| Compound | Case | Method | Remark | Total electron-impact ionization cross section at 100 eV [Å²] | Total electron-impact ionization cross section at 200 eV [Å²] | Total electron-impact ionization cross section at 500 eV [Å²] | Total electron-impact ionization cross section at 1000 eV [Å²] |
|---|---|---|---|---|---|---|---|
| gaseous MoF5(NHMe) | name: pentafluoro(methylamido)molybdenum | binary-encounter-Bethe (BEB) theory on Hartree-Fock orbitals with an ωB97M-V threshold | not checked against measurements; Hartree-Fock's electronic state may differ from DFT's | 12.1 | 11.1 | 7.32 | 4.65 |
| gaseous BiCl3 | name: bismuth trichloride | binary-encounter-Bethe (BEB) theory on Hartree-Fock orbitals with an ωB97M-V threshold | not checked against measurements | 12.6 | 9.58 | 5.42 | 3.23 |
| gaseous Zn(OH)(hfac) | name: (hexafluoroacetylacetonato)(hydroxo)zinc | binary-encounter-Bethe (BEB) theory on Hartree-Fock orbitals with an ωB97M-V threshold | not checked against measurements | 18.4 | 17.1 | 11.5 | 7.42 |
| gaseous SbOCl | name: chlorooxoantimony | binary-encounter-Bethe (BEB) theory on Hartree-Fock orbitals with an ωB97M-V threshold | not checked against measurements | 8.18 | 6.43 | 3.74 | 2.25 |
| gaseous TaF5(thf) | name: pentafluoro(tetrahydrofuran)tantalum | binary-encounter-Bethe (BEB) theory on Hartree-Fock orbitals with an ωB97M-V threshold | not checked against measurements; Hartree-Fock's electronic state may differ from DFT's | 17.6 | 15.7 | 10.1 | 6.34 |
| gaseous SnCl3(NH2) | name: amidotrichlorotin | binary-encounter-Bethe (BEB) theory on Hartree-Fock orbitals with an ωB97M-V threshold | not checked against measurements | 13.9 | 10.8 | 6.23 | 3.74 |
| gaseous OsO2F | name: fluorodioxoosmium | binary-encounter-Bethe (BEB) theory on Hartree-Fock orbitals with an ωB97M-V threshold | not checked against measurements; its ionization threshold is unsure; Hartree-Fock's electronic state may differ from DFT's | 7.31 | 6.52 | 4.22 | 2.66 |
| gaseous PF2Cl | name: chlorodifluorophosphine | binary-encounter-Bethe (BEB) theory on Hartree-Fock orbitals with an ωB97M-V threshold | not checked against measurements | 7.20 | 6.09 | 3.78 | 2.34 |
| gaseous SnFCl2 | name: dichlorofluorotin | binary-encounter-Bethe (BEB) theory on Hartree-Fock orbitals with an ωB97M-V threshold | not checked against measurements | 9.69 | 7.70 | 4.53 | 2.75 |
| gaseous C2F5I | name: pentafluoroiodoethane | binary-encounter-Bethe (BEB) theory on Hartree-Fock orbitals with an ωB97M-V threshold | not checked against measurements | 11.5 | 10.0 | 6.43 | 4.05 |
| gaseous TaCl5(NHMe2) | name: pentachloro(dimethylamine)tantalum | binary-encounter-Bethe (BEB) theory on Hartree-Fock orbitals with an ωB97M-V threshold | not checked against measurements; its ionization threshold is unsure; Hartree-Fock's electronic state may differ from DFT's | 25.2 | 19.9 | 11.6 | 7.01 |
| gaseous Al(SH)3 | name: tris(sulfanyl)aluminium | binary-encounter-Bethe (BEB) theory on Hartree-Fock orbitals with an ωB97M-V threshold | not checked against measurements | 13.4 | 9.90 | 5.49 | 3.25 |
| gaseous FeOF | name: fluorooxoiron | binary-encounter-Bethe (BEB) theory on Hartree-Fock orbitals with an ωB97M-V threshold | not checked against measurements; its ionization threshold is unsure; Hartree-Fock's electronic state may differ from DFT's; a ground state's spin is unsure | 5.10 | 4.80 | 3.30 | 2.14 |
| gaseous PdOCl | name: chlorooxopalladium | binary-encounter-Bethe (BEB) theory on Hartree-Fock orbitals with an ωB97M-V threshold | not checked against measurements; its ionization threshold is unsure; Hartree-Fock's electronic state may differ from DFT's | 9.09 | 7.55 | 4.63 | 2.87 |
| gaseous C2F2 | name: difluoroacetylene | binary-encounter-Bethe (BEB) theory on Hartree-Fock orbitals with an ωB97M-V threshold | not checked against measurements | 5.23 | 4.61 | 2.96 | 1.86 |
| gaseous InMeBr2 | name: dibromo(methyl)indium | binary-encounter-Bethe (BEB) theory on Hartree-Fock orbitals with an ωB97M-V threshold | not checked against measurements | 13.7 | 10.7 | 6.27 | 3.81 |